Calculated properties

When a Ga atom (bonded to 4 O at 1.80 to 1.89 Å) in InGaZnO4 in a low-density amorphous state at 4.75 g/cm³ (defect-free, quenched sample 1) is calculated with LAK on r2SCAN geometries (remark: such values missed their lab check; a learned potential made the glass), the quadrupole coupling C_Q of ⁷¹Ga is 15.9 MHz.